Calculated properties

With GGA-PBEsol, we obtain for MgCd2HgS4 in I-42m (-0.8% uniaxial strain along [100]) a calculated smallest direct gap of 1.128 eV.
With TPSSh, we obtain for MgZn3STe3 in Amm2 a calculated smallest direct gap of 1.303 eV.
Calculations on lanthanum yttrium oxide in P2/c with HSE06 hybrid DFT yield a calculated smallest direct gap of 5.549 eV and a hole mass (harmonic mean over directions) of 1.138 m_e.
Calculations on AlB2N3 in Cm (at 1.5 GPa) with HSE06@PBE yield a calculated smallest direct gap of 4.339 eV.